Simulation summary

Task: estimate the r²SCAN with HSE06 band edges result for interstitial H in HfV2O7 in Pa-3 (in the growth that favours it most).
Answer: ΔHf (EF = E_VBM + Eg/2) -0.31 eV

Task: estimate the r²SCAN with HSE06 band edges result for an erbium atom occupying a zirconium lattice site (ErZr) in O2 Zr1 in Pca21, #29 (remark: 4f levels left out).
Answer: (+1/0) thermodynamic transition level above the valence band edge 0.73 eV, (+1/0) thermodynamic transition level below the conduction band edge 4.76 eV, (0/-1) thermodynamic transition level above the valence band edge 0.74 eV and (0/-1) thermodynamic transition level below the conduction band edge 4.76 eV

Task: estimate the r²SCAN+U result for Ni1 O4 S1 (110) in Cmcm, #63 (outermost layer a half-occupied layer of Ni, subsurface O, from the bulk band edges).
Answer: CBM depth below vacuum 3.8 eV

Q: What does r²SCAN+U give for Ba1 Cr1 F5 in P212121, #19?
A: The ΔHf is -3.6 eV atom⁻¹.